DFT results

compound, symmetry, theory, remark, average electron effective mass [m₀]
LiMgNaTe2, "P3m1, #156", r2SCAN+D3(BJ), -, 0.21
Rb4HI2Cl, Cmmm, PBEsol, -, 0.88
CdMgSSe, P-4m2, r2SCAN+D4, -, 0.20
Cd2GaLiO4, "I-42m, #121", r2SCAN, -, 0.25
LuS4Ta, "C2/c, #15", HSE06, -, 0.45
CdNa2O4Zr, "I-4, #82", PBEsol, -, 0.55
AlAuSeTe, "I2_12_12_1, #24", r2SCAN, -, 0.09
Ga2InN4Y, "P3m1, #156", LDA, -, 0.14
CaO4Rb2Th, "P2/m, #10", optB88-vdW, -, 0.61
HfO6SnZn2, "R3, #146", HSE06, -, 0.32
CdS5Zn4, "R3m, #160", PBEsol, -, 0.16
CaN2Sn2, "R-3m, #166", optB86b-vdW, -, 1.23
In3Al2P2As3, R3m, GAM, -, 0.06
AgNaSe, "Cmme, #67", PBEsol, -, 0.38
As2Sr3, "P-3m1, #164", r2SCAN, doubtful: it relaxed to a cell whose proportions differ from the given one's by over 8%, 0.66
Sc2Se3, P21/m, vdW-DF2, doubtful, 0.95